When CaAgAuGeS2Se2 in C2 is calculated with rSCAN (remark: doubtful: it includes the strain energy of another functional's geometry), the energy of mixing from CaAu2GeS2Se2 and CaAg2GeS2Se2 in the C2 structure is 6.787 meV/atom.
When Au₃AgCa₂Ge₂S₄Se₄ in P2, #3 is calculated with PET-MAD-S 1.6 (machine-learned potential) (remark: doubtful: the cell and its end members may not have kept one structure), the energy of mixing from CaAu2GeS2Se2 and CaAg2GeS2Se2 in the C2 structure is 6.837 meV/atom.
When AuAg₃Ca₂Ge₂S₄Se₄ in P2, #3 is calculated with HSE (remark: doubtful: the cell and its end members may not have kept one structure), the energy of mixing from CaAu2GeS2Se2 and CaAg2GeS2Se2 in the C2 structure is 5.006 meV/atom.